DFT results

formula  space group  system  theory  remark  result
adsorbed AlF3 on Al-terminated Ni2Al3(10-11)  -  -  detailed balance with unit sticking on RPBE//rev-vdW-DF2  the same calculation in rev-vdW-DF2 missed its lab check on binding energies  log10 of the desorption rate constant in s⁻¹ (200 °C) -4.4; log10 of the desorption rate constant in s⁻¹ (300 °C) -0.8; log10 of the desorption rate constant in s⁻¹ (400 °C) 1.7
hexagonal Ti5Si3  P6_3/mcm, no. 193  C on Si's site near Si on Ti's site, one Ti(4d) atom replaced  PBEsol + defect scattering theory  not checked against measurements; only the initial slope, as a whole at.% may add far less; probably only metastable against splitting into two defects  residual resistivity in the dilute limit (averaged over directions) 107 μΩ cm per at.%
IrSi  Pnma  Rh on Ir's site  r²SCAN  not checked against measurements  solution energy (against bulk Rh and bulk Ir) -0.29 eV
1,5-cyclooctadiene* + O* → cyclo[CH2CH2CHCHCH2CHCHCH]* + OH* over Ir(100)  -  cod: 1,5-cyclooctadiene  r²SCAN+rVV10//rev-vdW-DF2  not checked against measurements  reaction energy (each species adsorbed separately) -0.88 eV
one Ni atom filling a monovacancy 4.6 Å beneath the Mo(100) surface  -  -  rev-vdW-DF2  this method missed its lab check on pure metals; run without spin, though it may be magnetic  substitution energy (Ni taken from ferromagnetic solid Ni, Mo returned to solid Mo) 0.89 eV
wurtzite GaN  P6_3mc, no. 186  interstitial Ir atom (Ir_i), in the q = -1 charge state  r²SCAN  such values missed their lab check, which had only other elements  initial-state Ga 2p binding-energy shift from the perfect crystal (one atom 2.2 Å from the defect's centre) -0.03 eV; initial-state Ga 2p binding-energy shift from the perfect crystal (mean over 2 atoms 2.4 Å from the defect's centre) -0.62 eV; initial-state Ga 2p binding-energy shift from the perfect crystal (mean over 2 atoms 2.5 Å from the defect's centre) -0.73 eV; initial-state Ga 2p binding-energy shift from the perfect crystal (one atom 3.0 Å from the defect's centre) -0.50 eV; initial-state Ga 2p binding-energy shift from the perfect crystal (mean over 2 atoms 3.6 Å from the defect's centre) -0.58 eV
a-GaZnO (Ga:Zn = 1:5)  -  O atom (bonded to 2 Ga and 1 Zn; 3.48 Å from the defect) at interstitial H (charge +1; as a hydroxyl; nearest metals Zn at 2.3 Å, Zn at 2.4 Å, Zn at 2.4 Å, Ga at 2.6 Å and Zn at 3.1 Å)  r²SCAN  not checked against measurements; a learned potential made the glass; includes a lasting rearrangement of the glass; without the cell's charged background, about 0.2 eV higher per unit of positive charge; with the core hole its sign may differ  initial-state O 1s binding-energy shift (relative to its element's mean in the defect-free film) 0.07 eV; initial-state O 1s binding-energy shift (relative to the same atom without the defect) 0.04 eV
ferroelectric LiTaO3  R3c  P on Ta's site, in the growth that favours it most, with chemical potentials relative to the elements of -0.16 eV for P and -1.93 eV for Ta  r²SCAN with HSE06 band edges  not checked against measurements  formation energy with Fermi level at valence band top (charge -2) 11.95 eV; formation energy with Fermi level in mid gap 3.20 eV
CH3* → CH2* + H* step on CoSi(100) with Co/Si termination and a CH3 precoverage of 6.8 nm⁻²  -  periodic surface cell of 1.17 square nanometres  r²SCAN+rVV10//rev-vdW-DF2  not checked against measurements; the layer rearranges into a higher form than its reference, and a lower one may exist; the slab's lower magnetic state isn't used  reaction energy (each species adsorbed separately) 0.31 eV
ZrO2:Sn (Pca2₁, Sn on 6.25% of cation sites)  -  (001) thin film under +2% biaxial strain, one quasirandom Zr30Sn2O64 supercell  r²SCAN+rVV10  -  density 5.939 g/cm³; effective polar phonon frequency 285 cm-1
a free-standing (112) film of 8 cation layers cut from tetragonal (P42/nmc) HfO2  -  indexed on a 3.6 × 3.6 × 5.2 Å cell, with 4 H2O taken up on each face per 36 Å² cell  r²SCAN on r²SCAN+rVV10 geometries  not checked against measurements; it may have no barrier to the lower form; only metastable  energy relative to the bulk monoclinic (P21/c) phase and free H2O at 0 K -30.1 meV per cation
a bilayer of ZrSSe (Se-Zr-S from the bottom) on HfSe2 in AbC CaB stacking  -  sites lettered from the bottom, anions in capitals, strained to a common lattice  HSE06-D3(BJ) on r²SCAN+rVV10 geometries  not checked against measurements  electrostatic potential step (vacuum above minus below) 47.4 mV
bilayer of GaSe-type In2SeTe (Te-In-In-Se from the bottom) on GaSe-type In2SeTe (Se-In-In-Te from the bottom) in AbbA AccA stacking  -  atomic planes listed from the bottom, A/B/C for anions and a/b/c for cations  rev-vdW-DF2  not checked against measurements; sensitive to the choice of valence shells  energy relative to AbbA BaaB stacking 97.35 meV per unit cell; interlayer spacing between the facing atomic planes 4.101 Å
O vacancy near the interface of SiO2 on both polar faces of 4H-SiC  -  3.5 Å into the amorphous SiO2 from interface 1, the Si face, (0001), of 4H-SiC against SiO2, total charge 0, reaction: Si-Si + a free H atom → Si• + H-Si, or a bridge of H  HSE  one path at one site in one model; the start is hardly a minimum; the reactants have a lower arrangement; the products have a lower arrangement; not checked against measurements  reaction energy (final less initial state) -2.07 eV
ZrO2 in the monoclinic P21/c phase, V substituting on 3.12% of cation sites and N on 1.56% of anion sites  -  zero external stress, random alloy modelled by one Zr31VO63N SQS  HSE  not checked against measurements  shortest edge of the pseudocubic cell 5.147 Å; middle edge of the pseudocubic cell 5.183 Å; longest edge of the pseudocubic cell 5.321 Å
α-cristobalite SiO2(101) with 4.9 F per nm², then modified (O replaced by 2 F: 3.7 per nm²)  -  recoil ejection of OSiF3 from the surface, kick along the outward normal to the group OSiF3 as a whole, which has 1 O-Si bond to the surface and whose O lies 2.54 Å below the highest atom, 1.63 nm² cell at 0 K  r²SCAN+rVV10 on r²SCAN geometries  not checked against measurements  frozen-atom removal energy (to take neutral OSiF3 far away with every atom frozen) 6.71 eV